Calculated properties

According to r²SCAN, NiAl (nickel monoaluminide) (Pm-3m, no. 221) (sheared along [001] on the (110) plane with hydrostatic pressure held at 4 GPa, remaining stresses relaxed, stress and strain referenced to the hydrostatically compressed crystal) (remark: past the first instability in r2SCAN) has a strain normal to the plane (at 21% shear strain) of 6.2 %, a strain normal to the plane (at 24.5% shear strain) of 7.8 %, a strain normal to the plane (at 28% shear strain) of 9.4 % and a strain normal to the plane (at 31.5% shear strain) of 10.9 %.

According to r²SCAN, CoAl (Pm-3m) (in shear on (112) along [-1-11], other stresses relaxed) has a strain normal to the plane (at 1.4% shear strain) of 0.1 %, a strain normal to the plane (at 3.5% shear strain) of 0.5 %, a strain normal to the plane (at 7% shear strain) of 1.1 %, a strain normal to the plane (at 10.5% shear strain) of 1.8 %, a strain normal to the plane (at 14% shear strain) of 2.6 % and a strain normal to the plane (at 17.5% shear strain) of 3.4 %.

According to r²SCAN, MoP (molybdenum monophosphide) (P-6m2, no. 187) (WC-type, (0001)[2-1-10] shear, other stress components relaxed) has a strain normal to the plane (at 21% shear strain) of 2.2 %.

According to r²SCAN, NiGe (nickel monogermanide) (Pnma, no. 62) (MnP-type, b < a < c, (101)[010] shear, all other stress components relaxed) has a strain normal to the plane (at 1.4% shear strain) of 0.0 %, a strain normal to the plane (at 3.5% shear strain) of 0.1 %, a strain normal to the plane (at 7% shear strain) of 0.4 %, a strain normal to the plane (at 8.8% shear strain) of 0.6 % and a strain normal to the plane (at 10.5% shear strain) of 0.8 %.